Computed values

amorphous SiO$_2$ with 4.1 OH/nm², band of the bend of OH bonded to Si (the highest in wavenumber of 3 such; one mode per cell) at the reacting site before the step O-H* + SiMe3(OMe) → O-SiMe2(OMe)* + CH4, computational cell 1.5 nm² in area by GGA-PBEsol (remark: such values missed their lab check in r2SCAN+rVV10; one small patch, and a learned potential made the glass) → harmonic wavenumber 1119 cm-1
gaseous AlH3(OMe2), name: (dimethyl ether)trihydridoaluminium by G0W0@ωB97X-D3(BJ)//ωB97X-D3(BJ) (remark: not checked against measurements) → BE of occupied level 8 (levels counted from the highest, degeneracies grouped) 17.8 eV, BE of occupied level 9 (levels counted from the highest, degeneracies grouped) 18.4 eV, BE of occupied level 10 (levels counted from the highest, degeneracies grouped) 22.8 eV, BE of occupied level 11 (levels counted from the highest, degeneracies grouped) 24.9 eV, BE of occupied level 12 (levels counted from the highest, degeneracies grouped) 33.9 eV
bare ruthenium (0001) substrate, band of the antisymmetric C-H stretch of CH3 bonded to N (10 modes per cell) at the reacting site after the step Ti(NMe2)4 → Ti(NMe2)3* + NMe2*, computational cell 1.0 nm² in area by rev-vdW-DF2 (remark: such values missed their lab check in r2SCAN+rVV10; the product may have lower forms) → mean harmonic wavenumber weighted by IR intensity 2895 cm-1
free-standing (100) slab of nonpolar orthorhombic (Pbcn) Hf$_{0.5}$Zr$_{0.5}$O$_2$ with 6 cation layers, indexed with a = 4.9 Å, b = 5.7 Å, c = 5.2 Å, alternating Hf/Zr layers, coverage of 1 HF per 30 Å² surface cell on each side by r²SCAN+rVV10 (remark: not checked against measurements; sensitive to the arrangement of H; the k-mesh can miss a band edge) → two-surface average ionization energy (IE) 8.11 eV, electron affinity E$_{vac}$ − E$_C$ (avg. of both sides) 3.17 eV, calculated energy gap (counting any surface states) 4.95 eV